First-principles data

| formula | space group | case | expt. | method | remark | E_form [eV per atom] |
|---|---|---|---|---|---|---|
| Ti2NbNi3Cu3Al3 | Imm2, orthorhombic | - | - | vdW-DF-cx | - | -0.44 |
| Na2Pb2S3 | C2/m, monoclinic | - | - | hybrid DFT (HSE06) | - | -0.82 |
| La4Y2C3Se3 | C2/m | - | - | hybrid DFT (HSE06) | - | -1.22 |
| ordered InAs0.4Sb0.6 | Cm, monoclinic | - | - | DFT (r2SCAN) | - | -0.29 |
| Hf2TiSe6 | P-31m, trigonal | - | - | rev-vdW-DF2 | - | -1.27 |
| HfTaSe2Te2 | Cm, monoclinic | nanosheet, 1 layer | - | PET-OMat-S (machine-learned potential) | doubtful: it includes the strain energy of another functional's geometry | -0.80 |
| CdBeHg2Te4 | I-42m, tetragonal | - | - | hybrid DFT (HSE06) | - | -0.39 |
| Ni3GeSi | P-6m2, hexagonal | - | - | r²SCAN+rVV10 | - | -0.37 |
| Ru3Co3Rh2 | Pmm2, orthorhombic | - | - | BEEF-vdW | doubtful: it includes the strain energy of another functional's geometry | 0.08 |
| NaLiBe2P2 | P-3m1 | - | - | DFT (LDA) | doubtful: it includes the strain energy of another functional's geometry | -0.52 |
| Sr2Pd2Zn3 | C2/m, monoclinic | - | - | r²SCAN+D3(BJ)-ATM | - | -0.52 |
| Nb2VGe6 | C222, orthorhombic | - | - | hybrid DFT (HSE06) | - | -0.32 |
| Cs2PdTe2 | Immm | - | - | DFT (r2SCAN) | - | -0.98 |
| NiAgAl2 | P4/mmm | - | - | DFT (LDA) | doubtful: it includes the strain energy of another functional's geometry | -0.40 |
| Ca4MgTe5 | R-3m | - | - | rSCAN | doubtful: it includes the strain energy of another functional's geometry | -1.71 |
| VCrFe2 | F-43m | - | - | WC | doubtful: it includes the strain energy of another functional's geometry | -0.03 |
| SrO | P42/mnm | - | SrO (Fm-3m): formation enthalpy -141.1 kcal/mol, or -3.059 eV/atom (298 K) | WC | doubtful: it includes the strain energy of another functional's geometry | -2.65 |
| Au2AgInSb | P3m1, trigonal | - | - | r²SCAN+SOC | doubtful: it includes the strain energy of another functional's geometry | -0.05 |
| LaPtPdIn | R3m, rhombohedral | - | - | hybrid DFT (HSE06) | doubtful: it includes the strain energy of another functional's geometry | -1.02 |
| In3PAs2 | Pm, monoclinic | - | - | r²SCAN-L | - | -0.34 |
| ordered Mg0.4Zn0.6O | Imm2, orthorhombic | - | - | DFT (r2SCAN) | - | -2.16 |
| Zr4TaC4 | I4/m | - | - | r²SCAN+SOC | doubtful: it includes the strain energy of another functional's geometry | -0.92 |
| ordered Sb2Se1.5Te1.5 | Cm, monoclinic | nanosheet, 1 layer | - | PET-OMAD-S (machine-learned potential) | doubtful: it includes the strain energy of another functional's geometry | -0.18 |
| Hf5ZrSi3 | Amm2, orthorhombic | - | - | DFT (r2SCAN) | - | -0.74 |
| TiZrTaSe6 | R3, rhombohedral | - | - | HSE06+D3(BJ) | doubtful: it includes the strain energy of another functional's geometry | -1.20 |
| calcium triphosphide (CaP3) | C2/m, monoclinic | - | - | PET-OMat-S (machine-learned potential) | - | -0.64 |
| Ru3CuNiAl5 | Pm, monoclinic | - | - | DFT (r2SCAN) | - | -0.71 |
| Y3CoTe | P21/m | - | - | hybrid DFT (HSE06) | doubtful: it includes the strain energy of another functional's geometry | -0.59 |
| keatite (SiO2) | P43212 | - | SiO2 (phase not stated): formation enthalpy -910.9 kJ/mol (298.15 K, solid) | DFT (LDA) | doubtful: it includes the strain energy of another functional's geometry | -3.15 |
| NbSn2S6 | C2/m, monoclinic | - | - | r²SCAN-L | doubtful: it includes the strain energy of another functional's geometry | -0.68 |
| Nb2Si | I4/mcm, tetragonal | - | - | DFT (LDA) | doubtful: it includes the strain energy of another functional's geometry | -0.60 |
| ordered WTe1.25S0.75 | Cm, monoclinic | - | - | DFT (LDA) | doubtful: it includes the strain energy of another functional's geometry | -0.40 |